First-principles data

- Cu3AsTe4 in I-42m, interstitial O: r2SCAN+rVV10 relaxation volume of one O interstitial 8.7 Å^3, change in total magnetization of the cell upon insertion of one O atom 0.00 Bohr magnetons
- LaPd2Ge in Pnma, (100) surface: RPA, on RPBE's structures H adsorption energy (RPA) -0.21 eV
- YCu4P2 in P42/mnm: r²SCAN average volume per atom 14.0 A^3/atom
- Mg16Cr7N24S in Pm: HSE (remark: the magnetic order is undecided) magnetic moment 0.17 Bohr magnetons per atom
- GaGeO3 in P-31m: a search for surface states (r2SCAN) (remark: may differ on a face or cut of like energy) theoretical in-gap extent of unoccupied surface states below the bulk CBM 0.11 eV, theoretical extension of filled surface states into the gap from the valence band edge 0.10 eV, theoretical total extent of surface states into the band gap 0.21 eV
- K2SiSeS2 in C2/m: HSE theoretical E_g 3.54 eV
- D022 zirconium trialuminide(112) surface in I4/mmm: r²SCAN E_surf 1.55 J/m²
- Mg3PdCu in Cmcm, compare: mixture: RPBE E_g (RPBE) 0.00 eV
- layered lithium manganese(III) oxide, start: r²SCAN: spin-polarised G0W0 from r2SCAN E(lowest empty d) − E_CBM (G0W0, r2SCAN starting point) 0.00 eV
- Pb6Se5(021) surface in C2/m: r2SCAN+rVV10 E_surf 0.40 J/m²
- Ca2Fe2O7 in Fd-3m: r²SCAN D_calc 4.23 g cm⁻³, energy above the convex hull of competing phases 89 meV atom⁻¹, cohesion energy 5.02 eV atom⁻¹, DOS at E_F 0.10 per eV per atom
- Nb3Be2B2 in Immm: GGA-PBEsol rigidity modulus 188 GPa, Young's modulus E 445 GPa
- Y2Sc2O in P4/mmm: r2SCAN+rVV10 rigidity modulus 48 GPa, Young's modulus E 117 GPa
- Bi2P4O13 in C2/c: r²SCAN ion-clamped dielectric constant (r²SCAN) 3.14
- PrMg6Si2 in P4/mmm: r²SCAN D_calc 2.91 g cm⁻³, energy above the convex hull of competing phases 20 meV atom⁻¹, DOS at E_F 0.32 per eV per atom
- AgPd2PtS4 in P42/m, neutral S vacancy, S-rich growth conditions: r²SCAN formation enthalpy 2.59 eV
- In3AsSe3 in Cm: r2SCAN+rVV10 D_calc 5.33 g cm⁻³, energy above the convex hull of competing phases 18 meV atom⁻¹, cohesion energy 3.30 eV atom⁻¹
- Lu2Ir3Si in R-3m: r²SCAN rms Fermi velocity 4.55 10⁵ m/s, plasma frequency for light polarized along a 3.56 eV, plasma frequency ω_p along b 3.56 eV, ω_p,c 5.45 eV
- YNiPb(10-12) surface in P63mc, spin-restricted: r²SCAN E_surf 0.96 J/m²
- ilmenite-type manganese metagermanate in R-3: HSE theoretical min. direct gap 3.66 eV
- strontium germanate in Pm-3m: the study of doping limits (r2SCAN, against HSE06's band edges) n-type pinning energy below the CBM -1.67 eV, p-type dopability limit above the valence band edge 0.95 eV
- MgGeP2 in I-42d: HSE06 with spin-orbit coupling where it matters, averaged at 300 K, over all directions average hole effective mass (HSE06) 0.45 mₑ
- Ag2SiSeS2 in Imm2, (121) surface: r2SCAN+rVV10 E_surf 0.45 J/m²
- Heusler Ni2MnSb: the study of a magnetic slab (r2SCAN) theoretical band gap of the semiconducting spin channel at the surface 0.00 eV
- Ti5VC4(100) surface in C2/m: r²SCAN WF 3.49 eV
- K2Nb3Br9 in C2/m: HSE theoretical min. direct gap 1.47 eV
- molybdenum pentoxide in I-4: r²SCAN D_calc 4.94 g cm⁻³, energy above the convex hull of competing phases 35 meV atom⁻¹, cohesion energy 5.72 eV atom⁻¹, DOS at E_F 0.24 per eV per atom
- La8Sc7CrO24 in P-1: HSE D_calc 5.91 g cm⁻³, energy above the convex hull of competing phases 5 meV atom⁻¹
- Ca2Ga2Se5 in P-3m1: r2SCAN+rVV10 D_calc 4.39 g cm⁻³, energy above the convex hull of competing phases 81 meV atom⁻¹, cohesion energy 4.02 eV atom⁻¹
- Ta6ReAu in P4/mmm: r2SCAN+rVV10 magnetic moment 0.00 Bohr magnetons per atom
- Cd2TeCl3 in P21/c, (10-2) surface: HSE06, as a correction to r2SCAN+rVV10 ionization energy I from DFT-HSE06 7.04 eV, electron affinity χ calculated with HSE06 3.89 eV
- CaMnO3 in Pnma, (100) surface: band alignment (HSE06, as a correction to r2SCAN) barrier height for electron injection from InP (HSE06) -0.84 eV, HSE06 valence band offset (hole barrier) from InP 2.07 eV, limiting energy barrier from InP at the lowest-energy facet with the HSE06 hybrid functional -0.84 eV